Computed values

crystal  symmetry  system  functional  remark  result
CuInNi2(100) slab  I4/mmm, #139  7.7 Å thick film  LDA (VWN)  -  N(E) within ~0.2 eV of EF 0.601 states/eV per atom
BaCuTe3Y  Cmcm, #63  As(Te) defect (6-fold site), on 1 of 18 sublattice sites  HSE  doubtful: it includes the strain energy of another functional's geometry  substitution energy E_sub 1.9 eV
Ni5Pt2(100) slab  C2/m, #12  7.9 Å thick film  HSE  -  theoretical energy gap 0.0 eV
Cl5Cs2Ni  I4mm, #107  -  GGA-PBEsol  -  hole conductivity effective mass (directional harmonic mean) 1.871 m₀